Task: estimate the rev-vdW-DF2 result for atomic H adsorbed on Al/Sc-terminated Al3Sc(111) precovered with 2.5 (MeCp) per nm² (2.03 nm² cell) (remark: the surface itself rearranges; may include a further rebuilding of the surface).
Answer: minimum bond length from adsorbed-species hydrogen to surface aluminum 1.90 angstrom and minimum bond length from adsorbed-species hydrogen to surface scandium 2.03 angstrom